Crystal; Symmetry; System; Method; Remark; Magnetic moment [μ_B/atom]
Na2MnS2; Ibam; -; DFT (r2SCAN); not the ground state; 1.0
V2TiSi2C5; P3m1; on the lattice of W2TiSi2C5; DFT (r2SCAN); -; 0.1
ordered La3MnIn0.5Ga0.5S7; P3; spins ferromagnetic; DFT (LDA); -; 0.4
Na2MoF6; P-31m; -; DFT (LDA); -; 0.2
FeAu2In; Pmmm; -1.5% uniaxial strain along [100]; DFT (PBEsol); -; 0.0
U2CoS5; C2/c; +4.5% biaxial strain in the (001) plane, other dimensions held; DFT (PBEsol); -; 0.6
U3O8; Cmmm; -; PBEsol+U; -; 0.2
Co5CuAl4; P4/mmm; at 5 GPa; vdW-DF2; -; 0.0